Calculated properties

We ran HSEsol on a (001) slab of Cr1 Ra1 S2 (about 9 Å thick (on the ordered crystal's own axes), with Se for the outermost S) and found that its net magnetization is 1.00 μB/atom.

When the Mn1 Sb2 Zr5(100) surface (I4/mcm, tetragonal) (11.0 Å film) is calculated with HSE, the net magnetization is 0.15 μB/atom.

We ran r²SCAN on Ge2 Mn3 (R-3m, rhombohedral) and found that its net magnetization is 1.59 μB/atom.

When Co3 Mn2 Si1 (Cmmm, orthorhombic) is calculated with HSE, the net magnetization is 1.66 μB/atom.

When the Fe4 Ni4 Pt5(101) surface (I4/m, tetragonal) (6.9 Å film) is calculated with GGA-PBEsol, the net magnetization is 1.30 μB/atom.

When CeOBiS2 (P4/nmm) is calculated with vdW-DF2, the net magnetization is 0.14 μB/atom.

When the Gd1 Pt2 Si2(100) surface (P4/nmm, tetragonal) (4.2 Å film) is calculated with HSE, the net magnetization is 1.42 μB/atom.

We ran DFT-LDA on Al1 Co1 Ir1 Pt1 (P4mm, tetragonal) and found that its net magnetization is 0.60 μB/atom.

We ran r²SCAN on the Fe1 Nb1 Ni2(100) surface (I4/mmm, tetragonal) (3.6 Å film) and found that its net magnetization is 0.46 μB/atom.

When Hf2 Mn3 Nb1 (P4/mmm, tetragonal) is calculated with GGA-PBEsol, the net magnetization is 0.05 μB/atom.

We ran GGA-PBEsol on CrMn2Ni (Fm-3m) (remark: doubtful) and found that its net magnetization is 1.02 μB/atom.

When the Fe3 Ga2(11-20) surface (R-3m, rhombohedral) (4.0 Å film) is calculated with HSE (remark: doubtful: the cells may be in different spin or electronic states, so their differences needn't come from the stated change), the net magnetization is 1.77 μB/atom.

When the Li2 Ni1 O3(010) surface (C2/m, monoclinic) (8.4 Å film) is calculated with r²SCAN, the net magnetization is 0.33 μB/atom.

We ran HSE on the As2 Cr1(110) surface (Cmc21, orthorhombic) (8.8 Å film) and found that its net magnetization is 0.83 μB/atom.

We ran PBEsol+U+SOC on TmHg (Pm-3m) and found that its net magnetization is 0.30 μB/atom.

We ran HSE12 on the Fe1 Pd1 Rh1(110) surface (P4/nmm, tetragonal) (5.7 Å film) and found that its net magnetization is 1.66 μB/atom.